monoclinic HfO2 (P2_1/c), substitutional Na impurity at the Hf site (Na_Hf), net spin moment: 1 μB for charge 0, 0 μB for charge -1, metastable defect configuration for charge 0 | HISS (remark: such barriers missed their lab check, and real ones can be far lower) | classical activation energy for electron capture at charge 0, from the CC diagram: 2.11 eV | Marcus activation energy for electron capture by the defect in charge state 0: 1.79 eV